monoclinic Fe4Cu2Be9Si3 (space group C2) / r²SCAN / largest atomic magnetic moment 0.54 μB / volume magnetization μ_0M 0.00 T
Rb7Mn8F23 (space group Amm2) / PBE0 / largest atomic magnetic moment 4.25 μB / volume magnetization μ_0M 0.00 T / ferromagnetic stabilization energy relative to the lowest competing magnetic order -29 meV per magnetic atom
Rh2FeGa (space group Fm-3m) / r²SCAN / largest atomic magnetic moment 3.42 μB / volume magnetization μ_0M 0.97 T / modulus of the electron spin polarization P(E_F) 76 % / ferromagnetic stabilization energy relative to the lowest competing magnetic order 36 meV per magnetic atom
Rb2Mn2(TeO3)3 (space group R3m) / r2SCAN+U / largest atomic magnetic moment 4.21 μB / volume magnetization μ_0M 0.00 T / ferromagnetic stabilization energy relative to the lowest competing magnetic order -8 meV per magnetic atom